First-principles data

Compound	System	Method	Remark	Energy relative to the preferred form with site symmetry m [eV]	Mean nearest-neighbour distance of boron [Å]	Smallest first-neighbour distance around boron [Å]	Maximum nearest-neighbour distance of B [Å]	B offset from the regular lattice position [Å]
R3m-phase InGaZnO₄ doped on the In site at B/(B + In) = 11.1 at.% (1.4×10²¹ B atoms/cm³)	crystal with Ga and Zn in separate layers, periodic array of neutral dopants, at the undoped r2SCAN lattice, second-lowest competing form, site symmetry m	r²SCAN	not checked against measurements	0.29	2.267	1.393	3.230	1.10